Within r²SCAN, CsHfTaO5 (C2/m) is found to have a calculated density of 7.13 g/cc, an energy above the convex hull of competing phases of 19 meV per atom and a cohesive energy of the solid of 6.83 eV per atom.
Within r2SCAN+D4, TaTeSe (Pmma) is found to have a calculated density of 8.50 g/cc and an electronic DOS g(EF) of 0.567 per eV per atom.
U(BH4)4 (I422) was studied in r2SCAN+rVV10, where its calculated density equals 3.43 g/cc, its energy above the convex hull of competing phases equals 47 meV per atom, its cohesive energy of the solid equals 3.40 eV per atom and its electronic DOS g(EF) equals 0.40 per eV per atom. As measured, U(BH4)4 (P41212) has a density of 2.67 g/cm³.
Li2CaCrO4 (I-42m) was studied in r²SCAN, where its calculated density equals 3.27 g/cc, its energy above the convex hull of competing phases equals 36 meV per atom and its cohesive energy of the solid equals 4.99 eV per atom.
Within r²SCAN, Na2RuOsO6 (P2_1/c) is found to have a calculated density of 6.72 g/cc, an energy above the convex hull of competing phases of 11 meV per atom, a cohesive energy of the solid of 4.76 eV per atom and an electronic DOS g(EF) of 0.01 per eV per atom.
Within r²SCAN, GdCoNi3B (Cmmm) is found to have a calculated density of 9.10 g/cc, an energy above the convex hull of competing phases of 30 meV per atom, a cohesive energy of the solid of 5.17 eV per atom and an electronic DOS g(EF) of 0.62 per eV per atom.
LiAgTa2O6 (I4/mmm) was studied in r²SCAN, where its calculated density equals 8.31 g/cc, its energy above the convex hull of competing phases equals 31 meV per atom and its cohesive energy of the solid equals 6.30 eV per atom.
RhPt3Zn4 (Im-3m) was studied in GGA-PBE, where its calculated density equals 13.77 g/cc, its energy above the convex hull of competing phases equals 15 meV per atom, its cohesive energy of the solid equals 3.86 eV per atom and its electronic DOS g(EF) equals 0.18 per eV per atom.
Within r2SCAN+D4, (POCl3)(Cl2) (P1) is found to have a calculated density of 1.83 g/cc.
Within r²SCAN, SrWMoO7 (Aem2) is found to have a calculated density of 4.57 g/cc, an energy above the convex hull of competing phases of 78 meV per atom and a cohesive energy of the solid of 6.04 eV per atom.
Within r2SCAN+rVV10, K2Co2Te2Cl (Cmmm) is found to have a calculated density of 4.55 g/cc, an energy above the convex hull of competing phases of 95 meV per atom and a cohesive energy of the solid of 3.48 eV per atom.
Within r²SCAN, Li2MoO4 (Pmn2_1) (spin-restricted) is found to have a calculated density of 3.09 g/cc and a cohesive energy of the solid of 5.16 eV per atom. Experiment gives Li2MoO4 (R-3) a density of 3.03 g/cm³ (single crystal).